Simulation summary

NbBSe (R-3m), sheet, 2 layers by DFT (LDA) => density of states within about 0.2 eV of the Fermi level 0.245 states/eV per atom
Ba3SnN (P63/mmc), (11-20) surface, 11.3 Å film by DFT (r2SCAN) => density of states within about 0.2 eV of the Fermi level 0.840 states/eV per atom
orthorhombic Al6Fe5Mn(010) surface (Cmmm, No. 65), film 18.2 angstroms in thickness by DFT (r2SCAN) (remark: doubtful: the cells may be in different spin or electronic states, so their differences needn't come from the stated change) => density of states within about 0.2 eV of the Fermi level 0.464 states/eV per atom, spin polarisation near the Fermi level -25.02 %
Ru3Ir (P-6m2) by hybrid DFT (HSE06) => density of states within about 0.2 eV of the Fermi level 0.606 states/eV per atom, mean Fermi velocity 7.453 10⁵ m/s
orthorhombic InAgAu2Y3Mg2(110) surface (Amm2, No. 38), film 3.8 angstroms in thickness by DFT-PBEsol => density of states within about 0.2 eV of the Fermi level 1.102 states/eV per atom
rhombohedral Al2Cu5 (R-3m, No. 166) by DFT-PBEsol => density of states within about 0.2 eV of the Fermi level 0.282 states/eV per atom, shear modulus (Hill average) 54.45 GPa, Young's modulus (Hill average) 144.4 GPa, elastic constant C11 211.2 GPa, elastic constant C12 100.1 GPa, elastic constant C13 89.47 GPa
CoPtGe4 (R-3m), (11-20) surface, 8.1 Å film by r²SCAN+rVV10 => density of states within about 0.2 eV of the Fermi level 0.515 states/eV per atom
perovskite IrSrO3(100) surface, film 11.2 angstroms in thickness by DFT (LDA) (remark: doubtful: the cells may differ in a second way, such as a distortion that only some of them made, so their differences needn't come from the stated change) => density of states within about 0.2 eV of the Fermi level 0.759 states/eV per atom